Computed values

compound & system & functional & remark & Fe 3d AO contribution to the ionized MO (vertical ionization) [%] & RMS radius of the orbital vacated by vertical ionization [Å] \\
\hline
gaseous Fe(cod) & name: (1,5-cyclooctadiene)iron & ωB97M-V//ωB97X-D3(BJ) & spin-contaminated & 92 & 1.0 \\